Calculated properties

With GGA-PBEsol, we obtain for Rb₂KAg₃Bi₂ (R3̄m, #166) a hole conductivity effective mass (directional harmonic mean) of 0.723 m0.
With GGA-PBEsol, we obtain for MgHgCdS₃ (P3m1, #156) a hole conductivity effective mass (directional harmonic mean) of 0.323 m0, a Hill shear modulus of 16.85 GPa, a Young's modulus E in the Hill approximation of 46.21 GPa, a second-order elastic constant C11 of 84.78 GPa and a second-order elastic constant C12 of 52.74 GPa.